compound & space group & case & functional & remark & result \\
\hline
GeSi$_2$N$_4$ & I$\bar{4}$2d, no. 122 & neutral nitrogen vacancy, supercell size: 28 atoms, reference: pure elements & GGA-PBE & - & formation energy E$_f$ 3.95 eV \\
Ca2SbCl & P3m1 & (11-20) surface, 9.2 Å film & GGA-PBEsol & - & surface energy 0.51 J m⁻² \\
ordered In$_{0.6}$Al$_{0.4}$P$_{0.2}$As$_{0.8}$ & Cm, no. 8 & - & PET-OMAD-S (machine-learned potential) & - & ΔE$_f$ -0.29 eV atom⁻¹ \\
ordered In$_{0.25}$Ga$_{0.75}$Se & P3m1, no. 156 & antimony dopant on a selenium site (site 3 of 4), 6.25% Sb-doped, under -1% (0001) epitaxial strain & PBE+D3(BJ) & doubtful: the moment doesn't fit the electron count, so bands are partly filled on this k-mesh & total magnetization of the cell 0.557 μ_B; largest atomic spin magnetic moment 0.137 μ_B \\
PtNi$_3$Al$_4$(100) surface & Cmmm, no. 65 & film 14.6 angstroms in thickness & GGA-PBEsol & - & mean nearest-neighbor separation 2.472 Å; z$_{max}$ − z$_{min}$ of the slab's atomic positions 14.31 Å; separation of the closest pair of atoms 2.416 Å \\
InAlO3 & Imma & N substituting for O (3-fold site), 16.7% N & r²SCAN+rVV10 & - & total magnetization of the cell 1 μ_B; largest atomic spin magnetic moment 0.582 μ_B \\
Li$_3$YBi$_2$(10$\bar{1}$0) surface & P$\bar{3}$m1, no. 164 & film 8.1 angstroms in thickness & GGA-PBE & - & surface energy 0.77 J m⁻² \\
PtAu(110) surface & P4/mmm, no. 123 & film 8.0 angstroms in thickness & GGA-PBEsol & doubtful: it includes the strain energy of another functional's geometry & surface energy 1.71 J m⁻² \\
CoNiGeSi & Pmc21 & (010) surface, 5.8 Å film & GGA-PBE & doubtful: it includes the strain energy of another functional's geometry & surface energy 2.00 J m⁻² \\
LiMg$_2$ & P$\bar{3}$m1, no. 164 & - & GGA-PBE & - & DOS within ~0.4 eV of E$_F$ 0.432 states/eV per atom \\
ordered Si$_{0.5}$Ge$_{0.5}$(110) surface & C2/c, no. 15 & 9.9 Å layer with hydrogen surface passivation & GGA-PBE & - & electron affinity χ 3.40 eV \\
ReO3-type aluminum trifluoride & - & magnesium dopant on an aluminum site, 1 out of 8 & GGA-PBE & - & substitutional energy 4.20 eV \\